Simulation summary

GLLB-SC run on monoclinic PdSiSe3 in C2/m, monoclinic, +2% uniaxial strain along [100] finished: directionally averaged hole effective mass (harmonic mean) = 1.191 m₀
MACE-MPA-0 (machine-learned potential) run on SrTaSb2 in R-3m (remark: without LO-TO splitting) finished: highest-frequency Γ mode without LO–TO splitting = 148 cm-1
r²SCAN run on monoclinic In3GaNPAs2 in Cm, monoclinic finished: theoretical density = 5.596 g/cm^3, average nearest-neighbor distance ⟨dNN⟩ = 2.245 Å, cell parameter a = 7.982 Å, b-axis lattice constant = 8.068 Å, cell parameter along the c axis = 6.849 Å, angle between the a and c axes of the conventional cell = 125.0 °
r²SCAN+rVV10 run on rhombohedral SnNS3 in R-3, rhombohedral, -1.2% uniaxial strain along [11-20] finished: mean atomic volume = 20.0 Å³/atom